First-principles data

| Crystal | System | Method | Remark | Result |
|---|---|---|---|---|
| α-cristobalite SiO2(101) with 4.9 single silanols per nm² | etch step (*O)3GeF + HF(g) → (*O)2GeF2 + *OH (HF breaking the Ge-O back bond; Ge in place of the reacting Si atom), 1.63 nm² cell | HSE06-D3(BJ)//r2SCAN+rVV10 | r2SCAN+rVV10 missed its lab check on barriers; a lower path may exist | activation barrier (from the adsorbed state) 1.46 eV; transition-state energy (relative to the separated reactants) 0.84 eV; reverse barrier 0.96 eV |
| H-covered Si(001)-2×1 with unrebonded SB steps | reaction SiCl4(g) + H* → SiCl3* + HCl(g) (exchange with a surface group; the two bonds swap partners) at a surface Si atom at a step's edge, 4.73 nm² cell | HSE06-D3(BJ)//r2SCAN+rVV10 | not checked against measurements | activation barrier (from the adsorbed state) 2.49 eV; transition-state energy (relative to the separated reactants) 2.05 eV; reverse barrier (from the adsorbed products) 1.73 eV; overall barrier (largest rise from any state to a later one, desorption included) 2.49 eV |
| Ru(0001) (clean surface) | reaction thiophene → C4H3S* + H* (by C-H scission), A = 1.01 nm² per cell | r2SCAN+rVV10 | this method missed its lab check on barriers | activation barrier (from the adsorbed state) 0.82 eV; transition-state energy (relative to the separated reactants) -2.13 eV |
| W(110) (clean surface) | reaction MoCl5 → MoCl4* + Cl* at a full inhibitor layer of p-toluidine (bound by toluidine → C7H8N* + ½ H2; 2.0 per nm²), A = 1.48 nm² per cell | optB88-vdW//r2SCAN+rVV10 | not checked against measurements; the adsorbed precursor is ionized, so this holds only at about one per cell; the inhibitors move aside, over an unknown barrier | activation barrier (from the adsorbed state) 3.07 eV |
| NH-functionalized TiN(111) with all sites of the next N plane taken by NH | reaction N-H* + Hf(NMe2)4 → N-Hf(NMe2)3* + HNMe2 (Hf(NMe2)4 = tetrakis(dimethylamido)hafnium), A = 0.93 nm² per cell | r2SCAN+rVV10 | this method missed its lab check on barriers; crowded by its periodic images | activation barrier (from the adsorbed state) 0.70 eV; transition-state energy (relative to the separated reactants) -0.24 eV |
| bare Co(0001) | reaction MoO2Cl2 → MoOCl2* + O*, 0.84 nm² cell | rev-vdW-DF2//r2SCAN+rVV10 | r2SCAN+rVV10 missed its lab check on barriers | activation barrier (from the adsorbed state) 0.76 eV; transition-state energy (relative to the separated reactants) -1.46 eV |
| clean monoclinic HfO2(001) surface | etch step *Hf + *OH + HBr(g) → *Hf-Br + H2O(g) (HBr turning OH into H2O; once the site has reacted with 1 HBr), surface area of 1.06 nm² per cell | rev-vdW-DF2//r2SCAN+rVV10 | not checked against measurements; a higher saddle may lie on the way; a lower path may exist; the reference surface relaxed to a lower form; the saddle covers only a later part of the step; the surface is metastable, as it has a lower form | activation barrier (from the adsorbed state) 0.38 eV; transition-state energy (relative to the separated reactants) -0.17 eV; overall barrier (largest rise from any state to a later one, desorption included) 0.44 eV |
| H-covered Si0.5Ge0.5(001)-2×1, strained to the lattice of Si (−2.0%) | reaction H* + H* → H2(g) (recombinative desorption) at neighbouring atoms of two dimers in one row (Si-H and Si-H), 2.36 nm² cell | rev-vdW-DF2//r2SCAN+rVV10 | r2SCAN+rVV10 missed its lab check on barriers; one random arrangement of the alloy | activation barrier 2.13 eV; reverse barrier (from the adsorbed products) -0.09 eV; overall barrier (largest rise from any state to a later one, desorption included) 2.29 eV |
| H-terminated Ge(001)-(2×1) except at the reaction site | reaction Si3H8(g) → Si2H5* + SiH3* (dissociative adsorption) at the two atoms of one dimer (bare Ge and bare Ge), A = 2.56 nm² per surface cell | r2SCAN+rVV10 | this method missed its lab check on barriers; one fragment hasn't reached its own site | activation barrier (from the adsorbed state) 0.31 eV; transition-state energy (relative to the separated reactants) -0.21 eV; overall barrier (largest rise from any state to a later one) 0.31 eV |
| 2×1-reconstructed clean Si(001) surface at +1.5% biaxial in-plane strain | reaction As (adatom) + Si (top layer) → As (top layer) + Si (adatom) (an adatom's exchange into the top layer), A = 2.44 nm² per surface cell | r2SCAN+rVV10 | not checked against measurements; a bare dimer is flat rather than buckled in some state; a structure isn't fully relaxed; on this stretched face a flat dimer may be lower; the path was followed in a higher electronic state | activation barrier 1.15 eV; reverse barrier (from an intermediate) 1.52 eV |
| bare β-Si3N4(0001) | reaction Hf(NMe2)3* → Hf(NMe2)2* + NMe2* (further dissociation; following Hf(NMe2)4 → Hf(NMe2)3* + NMe2*; the grafted Hf is bonded to one N of the surface), A = 1.50 nm² per surface cell | HSE06-D3(BJ)//r2SCAN+rVV10 | not checked against measurements; a lower path may exist; other bonds change too | activation barrier (from the start of the path) 3.85 eV; reverse barrier 2.54 eV; overall barrier (largest rise from any state to a later one) 3.85 eV |
| Cu(111) (clean surface) | reaction C2H5S* + H2 → EtSH + H* at a full inhibitor layer of ethanethiol (bound by EtSH → C2H5S* + ½ H2; 6.1 per nm²), A = 1.48 nm² per cell | rev-vdW-DF2//r2SCAN+rVV10 | r2SCAN+rVV10 missed its lab check on layers' densities and losses; a higher saddle may lie on the way | activation barrier (from the adsorbed state) 1.03 eV; transition-state energy (relative to the separated reactants) 1.00 eV |
| clean Si(001)-2×1 | reaction SiH2Cl2(g) → SiHCl2* + H* (dissociative adsorption; SiHCl2 goes to the Si atom and H to the Ga atom) at the two atoms of one dimer (bare Si and bare Ga), 2.36 nm² cell | r2SCAN+rVV10 | this method missed its lab check on barriers | activation barrier (from the adsorbed state) 0.70 eV; transition-state energy (relative to the separated reactants) 0.18 eV; reverse barrier 1.67 eV; overall barrier (largest rise from any state to a later one) 0.70 eV |
| step-and-terrace 4H-SiC(000-1) surface, H-covered, with a step height of one bilayer | reaction AlCH3(g) + H* → AlH(CH3)* (insertion in a surface bond) at a surface Si atom at a step's edge, A = 2.62 nm² per surface cell | ωB97M-V//r2SCAN+rVV10 | not checked against measurements | activation barrier (from the adsorbed state) 1.51 eV; transition-state energy (relative to the separated reactants) 1.06 eV; reverse barrier 2.10 eV |
| amorphous Si36N22C28H54 (SiCN:H, [H] = 39 at.%) | reaction Si-N + H2O → Si-OH + H-N of one molecule with one Si-N bond, at the bond with the lowest-energy activated complex found | rev-vdW-DF2 on r2SCAN+rVV10 geometries | barely checked against measurements; the glass is a bond-switching model; probably about 0.2 eV too low, to judge by coupled cluster on molecules | activation barrier (from the molecule's lowest state beside the bond) 0.83 eV |
| amorphous Al2O3 with 7.2×10¹⁴ OH/cm² | reaction O-H* + SiHCl3 → O-SiHCl2* + HCl, A = 1.11 nm² per cell | optB88-vdW//r2SCAN+rVV10 | r2SCAN+rVV10 missed its lab check on barriers; includes a surface proton's move; one patch of a glass that a learned potential made; other bonds change too; the slab has a lower form | activation barrier (from the adsorbed state) 0.14 eV |
| Mo(110) (clean surface) | reaction MoF6 → MoF4* + F* + F* (in which further bonds part too), A = 1.12 nm² per cell | r2SCAN+rVV10 | this method missed its lab check on barriers | activation barrier (from the adsorbed state) 0.01 eV; transition-state energy (relative to the separated reactants) -3.38 eV |
| AlN(0001) with 0.75 ML NH2 + 0.25 ML NH3 on the surface Al atoms | reaction N-H* + HfCp(NMe2)3 → N-Hf(NMe2)3* + CpH (HfCp(NMe2)3 = (cyclopentadienyl)tris(dimethylamido)hafnium), A = 1.00 nm² per cell | ωB97M-V//r2SCAN+rVV10 | r2SCAN+rVV10 missed its lab check on barriers; a lower path may exist; the polar slab has an unscreened field | activation barrier (from the adsorbed state) 3.72 eV; transition-state energy (relative to the separated reactants) 2.81 eV |
| NH2/OH/NH-terminated amorphous Si2N2O (1.7, 3.4 and 3.4 groups/nm², respectively) | reaction N-H* + HfCp(NMe2)3 → N-Hf(C5H5)(NMe2)2* + HNMe2 (HfCp(NMe2)3 = (cyclopentadienyl)tris(dimethylamido)hafnium), A = 1.18 nm² per cell | rev-vdW-DF2//r2SCAN+rVV10 | r2SCAN+rVV10 missed its lab check on barriers; a lower path may exist; its edge-sharing tetrahedra may be unusually reactive; one patch of a glass that a learned potential made; the slab has a lower form | activation barrier (from the adsorbed state) 0.65 eV; transition-state energy (relative to the separated reactants) -0.22 eV |
| vitreous InGaZnO4 | reaction In-O + H2O → In-OH + H-O of one molecule with one In-O bond, at one 2.27 Å bond picked as typical, with the attacked In bonded to 6 O, and the leaving O to 2 Ga, 1 Zn and 1 In at angles of 95°, 96° and 96° to the bond | rev-vdW-DF2 on r2SCAN+rVV10 geometries | barely checked against measurements; a learned potential made the glass; other bonds change too; probably about 0.2 eV too low, to judge by coupled cluster on molecules; the search is unsure in glasses with a metal; includes the molecule's move from another atom, where it may react more easily; the attacked bond doesn't fully break; a higher saddle may lie on the way | activation barrier (from the molecule's lowest state beside the bond) 0.85 eV |
| clean monoclinic WO3(001) surface | etch step CH3F(g) → CH3 (on 1 O) + F (on 1 W) (CH3F breaking its C-F bond), surface area of 1.08 nm² per cell | rev-vdW-DF2//r2SCAN+rVV10 | not checked against measurements | activation barrier (from the adsorbed state) 1.65 eV; transition-state energy (relative to the separated reactants) 1.04 eV; reverse barrier 1.71 eV |
| hydroxylated rutile SnO2(110), with 4.7 terminal OH and 4.7 bridging OH per nm² | reaction O-H* + SiMe3(NMe2) → O-SiMe3* + HNMe2 (SiMe3(NMe2) = (dimethylamino)trimethylsilane), A = 1.29 nm² per cell | rev-vdW-DF2//r2SCAN+rVV10 | r2SCAN+rVV10 missed its lab check on barriers; a lower path may exist; a lower, reacted state exists; sensitive to the slab's thickness | activation barrier (from the adsorbed state) 0.77 eV |
| hydroxylated monoclinic ZrO2 (-111) surface with a bridging OH density of 4.5 nm⁻² | reaction Ru(PhEt)(Et-chd) → Ru(PhEt)* + Et-chd (Ru(PhEt)(Et-chd) = (1-ethyl-1,4-cyclohexadiene)(ethylbenzene)ruthenium), A = 1.33 nm² per cell | optB88-vdW//r2SCAN+rVV10 | r2SCAN+rVV10 missed its lab check on barriers; a lower path may exist; a structure isn't fully relaxed | activation barrier (from the adsorbed state) 2.15 eV; transition-state energy (relative to the separated reactants) 0.96 eV |